* Ni<sub>4</sub>BeB<sub>4</sub> [Immm, No. 71]: r2SCAN modulus of rigidity (G) 115 GPa, Young's modulus E 297 GPa
* ordered K<sub>0.5</sub>Li<sub>0.5</sub>F [Pnma, No. 62]: r2SCAN modulus of rigidity (G) 16.7 GPa, Young's modulus E 43.4 GPa
* TiMoO2(PO4)2 [#85]: r²SCAN+rVV10 modulus of rigidity (G) 53.6 GPa, Young's modulus E 122 GPa
* Na2ThF6 [P321]: r2SCAN modulus of rigidity (G) 29.1 GPa, Young's modulus E 74.7 GPa
* RbKCl2F2 [I4mm]: r²SCAN+rVV10 modulus of rigidity (G) 10 GPa, Young's modulus E 26 GPa
* LaBi [Fm-3m, No. 225]: r²SCAN+rVV10 modulus of rigidity (G) 31 GPa, Young's modulus E 78 GPa
* AuPbBi [F-43m]: r2SCAN modulus of rigidity (G) 12.3 GPa, Young's modulus E 34.5 GPa
* NaLa<sub>5</sub>Ti<sub>5</sub>O<sub>18</sub> [R3, No. 146]: r2SCAN modulus of rigidity (G) 82 GPa, Young's modulus E 212 GPa
* NbNi4Ga4 [P63/mmc]: r2SCAN modulus of rigidity (G) 78 GPa, Young's modulus E 202 GPa
* NaCaTi2VSiO10 [C2]: r2SCAN modulus of rigidity (G) 55.7 GPa, Young's modulus E 140 GPa
* Ca(IO3)2 [P21]: r2SCAN modulus of rigidity (G) 15.1 GPa, Young's modulus E 36.9 GPa
* alpha-BaZr(PO<sub>4</sub>)<sub>2</sub> [C2/m, No. 12]: r2SCAN modulus of rigidity (G) 36 GPa, Young's modulus E 90 GPa
* PbSn4SiO4(PO4)2 [Cc]: r²SCAN+rVV10 modulus of rigidity (G) 19.5 GPa, Young's modulus E 44.3 GPa
* LuSeF [P4/nmm, No. 129]: r2SCAN modulus of rigidity (G) 53 GPa, Young's modulus E 137 GPa
* CaDyS2 [Fd-3m]: PBEsol modulus of rigidity (G) 53 GPa, Young's modulus E 130 GPa
* Li<sub>2</sub>O<sub>2</sub> [P-62m, No. 189]: r2SCAN modulus of rigidity (G) 47 GPa, Young's modulus E 119 GPa